First-principles data

With transition-state theory on r2SCAN+rVV10 (no better than guessing on published processes), we obtain for the initial uptake of RuO4 after the inhibitor isopropanol (100 Pa; a layer with a one-molecule gap in each cell wherever it stays) on clean TiN(100) slab versus an a-Si3N4 slab with mixed termination (4.3 NH2 + 4.3 NH per nm²) (partial pressure of the precursor: 10 Pa) (remark: this method missed its lab check on sticking probabilities; first steps on ideal surfaces, not a film's selectivity; one patch of a glass that a learned potential made; the limits are for a further step that takes 1 s or no time; the slab has a lower form; this approach missed its lab check on selectivity; uptake on Si3N4 is rough; uptake on TiN(100) is rough) a lower limit of log10 of the uptake rate on TiN(100) over that on Si3N4 at 150 °C of 7.5, a lower limit of log10 of the uptake rate on TiN(100) over that on Si3N4 at 250 °C of 6.9, a lower limit of log10 of the uptake rate on TiN(100) over that on Si3N4 at 350 °C of 6.4, an upper bound on log10(r_TiN(100)/r_Si3N4) at 150 °C of 10.4, an upper bound on log10(r_TiN(100)/r_Si3N4) at 250 °C of 9.2 and an upper bound on log10(r_TiN(100)/r_Si3N4) at 350 °C of 8.4.